Calculated properties

Bi2O3(0001) slab [R-3c, No. 167], 9.2 Å film
functional: PBE+D3(BJ)
remark: doubtful: it includes the strain energy of another functional's geometry
surface energy γ: 0.5 J m⁻²

Ag3In(10-10) slab [P-3m1, No. 164], 5.2 Å film
functional: PET-OMat-S (machine-learned potential)
surface energy γ: 0.5 J m⁻²

alpha-CTa2 [P-3m1], (11-20) surface, 7.7 Å film
functional: PBE
remark: doubtful: it includes the strain energy of another functional's geometry
surface energy γ: 3.5 J m⁻²

NW(11-20) slab [P6_3mc, No. 186], 4.3 Å film
functional: PBEsol
surface energy γ: 1.8 J m⁻²

SrAlGe [P-6m2], (11-20) surface, 6.5 Å film
functional: PET-MAD-S 1.6 (machine-learned potential)
surface energy γ: 1.0 J m⁻²

Cr3Si(110) slab [Fm-3m, No. 225], 8.0 Å film
functional: PBE
remark: doubtful: it includes the strain energy of another functional's geometry
surface energy γ: 2.5 J m⁻²

lautite (AsCuS), (100) face, 22.3 Å film
functional: PBE+D3
remark: doubtful: it includes the strain energy of another functional's geometry
surface energy γ: 0.7 J m⁻²

CGeSn2(11-20) slab [P3m1, No. 156], 5.9 Å film
functional: LDA
surface energy γ: 0.6 J m⁻²

TiPtSi2 [Pmc21], (010) surface, 18.7 Å film
functional: LDA
remark: doubtful: it includes the strain energy of another functional's geometry
surface energy γ: 1.7 J m⁻²

MoTi(010) slab [Cmmm, No. 65], 9.3 Å film
functional: EAM (force field)
surface energy γ: 1.8 J m⁻²

zinc-blende InSb(110) slab [F-43m, No. 216], 11.7 Å film
functional: revPBE
remark: doubtful: it includes the strain energy of another functional's geometry
surface energy γ: 0.3 J m⁻²

GeSeSnTe(11-20) slab [R3m, No. 160], 8.3 Å film
functional: PBEsol
surface energy γ: 0.3 J m⁻²